Computed values

r²SCAN run on ScMg5Cu6 (space group Cmmm) finished: unscreened plasma energy of free electrons = 5.38 eV, least unscreened plasma energy over polarisations = 4.69 eV, lowest plasmon = 12.61 eV, plasmonic quality −ε1/ε2 at 633 nm = 1.2, sunlight absorbed by an opaque piece = 23 %, daylight through a 10 nm film = 28 %
r²SCAN run on NbFe (space group Pm-3m) finished: unscreened plasma energy of free electrons = 5.87 eV, lowest plasmon = 20.35 eV, sunlight absorbed by an opaque piece = 39 %, daylight through a 10 nm film = 21 %, mean interband ε2 from 800 to 2500 nm = 36
r²SCAN run on tetragonal PtRhSi2Sr (space group I-4m2) finished: unscreened plasma energy of free electrons = 4.16 eV, least unscreened plasma energy over polarisations = 4.03 eV, lowest plasmon = 15.76 eV, plasmonic quality −ε1/ε2 at 633 nm = 0.36, sunlight absorbed by an opaque piece = 45 %, daylight through a 10 nm film = 41 %
r²SCAN run on trigonal CaMg3Zn8 (space group P3m1) finished: unscreened plasma energy of free electrons = 4.79 eV, least unscreened plasma energy over polarisations = 4.55 eV, lowest plasmon = 11.98 eV, plasmonic quality −ε1/ε2 at 633 nm = 0.72, sunlight absorbed by an opaque piece = 25 %, daylight through a 10 nm film = 14 %
r²SCAN run on orthorhombic Ba7Na3Pt2 (space group Cmmm) finished: unscreened plasma energy of free electrons = 2.32 eV, least unscreened plasma energy over polarisations = 1.97 eV, lowest plasmon = 6.40 eV, plasmonic quality −ε1/ε2 at 633 nm = 1.2, sunlight absorbed by an opaque piece = 44 %, daylight through a 10 nm film = 67 %
r²SCAN run on Pd2Ag (space group I4/mmm) finished: unscreened plasma energy of free electrons = 5.86 eV, least unscreened plasma energy over polarisations = 5.29 eV, lowest plasmon = 7.09 eV, plasmonic quality −ε1/ε2 at 633 nm = 0.59, sunlight absorbed by an opaque piece = 32 %, daylight through a 10 nm film = 28 %
r²SCAN run on tetragonal B2Co2Y (space group I4/mmm) finished: unscreened plasma energy of free electrons = 4.33 eV, least unscreened plasma energy over polarisations = 3.92 eV, lowest plasmon = 14.41 eV, sunlight absorbed by an opaque piece = 48 %, daylight through a 10 nm film = 32 %, width of hyperbolic range = 0.00 eV
r²SCAN run on tetragonal Pt2ScY (space group P4/mmm) finished: unscreened plasma energy of free electrons = 6.64 eV, lowest plasmon = 11.65 eV, plasmonic quality −ε1/ε2 at 633 nm = 0.68, sunlight absorbed by an opaque piece = 37 %, daylight through a 10 nm film = 47 %, width of hyperbolic range = 0.00 eV